Calculated properties

Compound  Case  Method  Remark  NQCC C_Q for ¹⁷O [MHz]
low-density amorphous structure of InGaZnO4 at 5.53 grams per cubic centimetre  O atom (bonded to 1 In, 1 Ga and 1 Zn; 2.78 Å from the defect) at an O vacancy (charge 0; the missing O was bonded to 1 In, 2 Ga and 1 Zn; nearest metals Ga at 1.7 Å, Zn at 1.8 Å, In at 2.4 Å, Ga at 2.5 Å and Ga at 3.4 Å)  HSE06 on r2SCAN geometries  such values missed their lab check; a learned potential made the glass  4.89